Computed values

r²SCAN run on Ga-Bi compound GaBi₂ (I4/mmm) finished: volume = 28.5 Å³ per atom
r²SCAN run on magnesium silver gallium sulfide Mg₂AgGaS₄ (I4̄2m) finished: volume = 22.0 Å³ per atom
GGA-PBEsol run on barium strontium niobium oxide Ba₂SrNb₂O₈ (R3̄m) finished: volume = 16.6 Å³ per atom
r²SCAN run on cesium actinium telluride CsAcTe₂ (Cmcm) finished: volume = 46.7 Å³ per atom
MACE-MPA-0 (machine-learned potential) run on Re2Al (I4/mmm) finished: volume = 14.3 Å³ per atom
PET-OMat-S (machine-learned potential) run on Eu-Mg-Al compound EuMgAl₃ (F222) finished: volume = 22.6 Å³ per atom
MACE-MPA-0 (machine-learned potential) run on scandium indium sulfide Sc₂InS (R3̄m) finished: volume = 21.1 Å³ per atom
SevenNet-0 (machine-learned potential) run on CuClI (P1̄) finished: volume = 30.9 Å³ per atom
r²SCAN run on Co4Pd2Ni (R3m) finished: volume = 12.1 Å³ per atom
MACE-MPA-0 (machine-learned potential) run on Ta-Fe-Cd compound TaFe₄Cd (F4̄3m) finished: volume = 13.6 Å³ per atom
r²SCAN+SOC run on Pd-Pt-Cd compound Pd₃PtCd₂ (P4/mmm) finished: volume = 16.2 Å³ per atom
GGA-PBEsol run on La5RuSn2 (Pbam) finished: volume = 30.2 Å³ per atom
GGA-PBEsol run on SiGe4C3 (I-42m) finished: volume = 14.1 Å³ per atom
GGA-PBEsol run on Ga4SiGeO2 (C2) finished: volume = 16.7 Å³ per atom
MACE-MPA-0 (machine-learned potential) run on Rb-In compound Rb₂In₃ (I4/mmm) finished: volume = 38.9 Å³ per atom
r²SCAN run on K₂PdSSe (Cm) finished: volume = 25.7 Å³ per atom